DFT results

Within HSE06, Zn on Sb's site in BiSbTe3 (P2/m) (an ordered alloy) (remark: this method missed its lab check) is found to have a q_max (stable charge states) of 0.00 e and a minimum stable charge state of -1 e.

Interstitial P in 4H-SiC (P63mc) was studied in r2SCAN with HSE06 band edges (remark: a lower state may be missing; the guest may have taken a host atom's site; a further charge may be stable), where its q_max (stable charge states) equals 5 e.

Ag at an interstitial site (Ag_i) in α-quartz GeO2 was studied in HSE06 (remark: a lower state may be missing; this method missed its lab check), where its q_max (stable charge states) equals 2 e and its minimum stable charge state equals 0.00 e.

Br on As's site in In3AlAs4 (P-43m) (an ordered alloy) was studied in DD-RSH-CAM, where its q_max (stable charge states) equals 2 e and its minimum stable charge state equals 0.00 e.